| formula | case | theory | remark | d(F–W) [Å] | height above the topmost non-hydrogen atom of the adsorbate-free surface [Å] |
|---|---|---|---|---|---|
| Co(0001) (clean surface) | F atom (in F4W; bonded to W; one of 2 alike) of the adsorbed product of the step WF5* → WF4* + F* (earlier: WF6 dissociates at its bond to F), coverage 1.19 per nm² | r²SCAN+rVV10 | the product may have lower forms | 1.85 | 3.0 |